Simulation summary

When ScAgF4 in P21/c is calculated with r²SCAN, the reciprocal of the direction-averaged inverse hole effective mass is 3.068 m_e.
We ran r²SCAN on the (10-10) surface of LiGaPb2O6 in P-31m (14.0 Å film) and found that its average nearest-neighbor distance is 1.974 Å, its film thickness (nucleus to nucleus) is 13.04 Å and its smallest interatomic separation is 1.885 Å.
When the (110) surface of BaSn2O3 in C2/c (5.0 Å film) is calculated with HISS+SOC, the calculated energy gap is 2.8 eV.
We ran GGA-PBEsol on the (100) surface of HfFe4Ge2 in P42/mnm (10.4 Å film) and found that its work function is 4.6 eV.
When Ga substituting for Sb in tetragonal Ni4La2SbAs3 in P-4m2 (on 1 of 4 sublattice sites) is calculated with HSE, the density of states within about 0.4 eV of the Fermi energy is 0.397 states/eV per atom.
We ran r²SCAN on a neutral missing Si atom in orthorhombic HgCu2SiSe2Te2 in Fmm2 (periodic cell with 32 atoms) and found that its calculated HOMO-LUMO gap is 0.000 eV.
We ran DFT-LDA on Au substituting for V in C15 TaV2 in Fd-3m (1 in 16) and found that its density of states within about 0.4 eV of the Fermi energy is 0.829 states/eV per atom.
We ran HSE on the (010) surface of Sr2GaSbP in P21/m (6.6 Å film) and found that its density of states within about 0.2 eV of the Fermi energy is 0.368 states/eV per atom.
When monoclinic ordered CoSi0.5Ge0.5 in Cm is calculated with r2SCAN+rVV10, the density of states within about 0.4 eV of the Fermi energy is 0.571 states/eV per atom.
We ran HSE on CdZn3S3Te in Imm2 and found that its formation energy per atom is -0.8 eV/atom.
When TiPd8 in I4/mmm is calculated with r²SCAN, the a is 8.299 Å, the c is 3.892 Å, the crystallographic density Dx is 11.14 g/cm3, the average nearest-neighbor distance is 2.724 Å and the smallest interatomic separation is 2.712 Å.
When monoclinic Ga2In2AgLi2NaS8 in C2 is calculated with PBEsol+D3(BJ), the average electron effective mass is 0.23 m_e.
When a (10-10)-oriented trigonal CoLa2Ba surface in P-3m1 (10.5 Å thick layer) is calculated with HSE, the work function is 2.4 eV.
When a (11-20)-oriented trigonal Al2Ni3PdHf2 surface in P3m1 (10.2 Å thick layer) is calculated with HSE, the work function is 4.3 eV.
When a neutral missing Ni atom (site 2 of 3) in rhombohedral Ni3PdSe6 in R3 (periodic cell with 30 atoms) is calculated with r²SCAN, the density of states within about 0.4 eV of the Fermi energy is 0.567 states/eV per atom.
When a neutral missing In atom (site 1 of 2) in monoclinic In3Sc2Y3N8 in C2/m (periodic cell with 32 atoms) is calculated with DD-PBE0, the calculated largest eigenvalue gap in the neighborhood of the Fermi level is 1.657 eV, the calculated HOMO-LUMO gap is 0.000 eV, the M_tot per cell is 3 μB and the maximum site-projected spin moment is 0.468 μB.
We ran rVV10 on a neutral missing Zr atom in trigonal TaZr2Hf2S10 in P-3m1 (45-atom supercell, referenced to the pure elements) and found that its defect formation energy is 8.8 eV.
When tetragonal Rh3VLa2As4 in P-4m2 is calculated with PBEsol+DMFT, the largest lasting magnetic moment of any d shell in the paramagnetic regime is 1.774 μB and the largest instantaneous d-shell moment m_inst is 2.526 μB.
When a (001)-oriented orthorhombic FeLaSi2 surface in Cmcm (8.0 Å thick layer) is calculated with HSE12s (remark: doubtful), the work function is 3.6 eV.
We ran r²SCAN on a (001)-oriented triclinic Ni6Ir2Mn surface in P-1 (10.8 Å thick layer) (remark: not the ground state) and found that its density of states within about 0.2 eV of the Fermi energy is 0.869 states/eV per atom, its spin polarization near EF is -38.30 % and its maximum site-projected spin moment is 3.503 μB.
When a (11-20)-oriented rhombohedral MgB surface in R-3m (4.7 Å thick layer) is calculated with HSE, the calculated energy gap is 0.0 eV.
We ran r²SCAN on Pt substituting for Mg in chalcopyrite MgGeP2 (on 1 of 8 sublattice sites) and found that its a is 5.785 Å, its c is 10.32 Å, its average bond length at the dopant site (4 nearest neighbors) is 2.350 Å and its relative variation of the volume per atom is -1.847 %.
We ran HSE on S substituting for O in CaWO4 in C2/c (1 in 16) and found that its calculated largest eigenvalue gap in the neighborhood of the Fermi level is 4.030 eV and its calculated HOMO-LUMO gap is 4.030 eV.
When a (100)-oriented tetragonal ordered GaAs0.8Sb0.2 surface in I-4m2 (4.1 Å thick layer) is calculated with r²SCAN, the calculated minimum direct band gap is 1.267 eV.
We ran optPBE-vdW on hexagonal Co3FeY2 in P6_3/mmc and found that its density of states within about 0.4 eV of the Fermi energy is 1.179 states/eV per atom, its spin polarization near EF is -35.63 % and its maximum site-projected spin moment is 2.098 μB.
We ran HISS on a (100) film of CaMgSb2 (about 9 Å thick ({100} on the underlying tetragonal axes)) and found that its E_vac − E_CBM is 3.5 eV.
When Al2Ga3N3As2 in C2 is calculated with r²SCAN, the formation energy referenced to the C2 phases of Ga5N3As2 and Al5N3As2 is 20.58 meV per atom.
When the (110) surface of MgGa2GeO6 in C2/c (12.9 Å film) is calculated with HSEsol, the ionization potential (IP) is 8.5 eV.
We ran PET-OMAD-S (machine-learned potential) on tetragonal GaPd2Y2 in P4/mbm (remark: without LO-TO splitting) and found that its highest optical phonon frequency at Γ is 198 1/cm.
When the (10-10) surface of Cs2LaAgI6 in P-3m1 (7.2 Å film) is calculated with GGA-PBEsol, the E_vac − E_CBM is 2.4 eV.
When I substituting for Te in CrPd5Te in P4/mmm (1 in 4) is calculated with r²SCAN (remark: not the ground state), the a is 3.982 Å, the c is 7.497 Å, the average bond length at the dopant site (8 nearest neighbors) is 2.730 Å and the relative variation of the volume per atom is 0.863 %.
When Sb substituting for Se in monoclinic P2Se in P2_1/m (on 1 of 8 sublattice sites) is calculated with HSE06+D3(BJ) (remark: doubtful: the moment doesn't fit the electron count, so bands are partly filled on this k-mesh), the calculated HOMO-LUMO gap is 0.000 eV, the M_tot per cell is 0.750 μB and the maximum site-projected spin moment is 0.334 μB.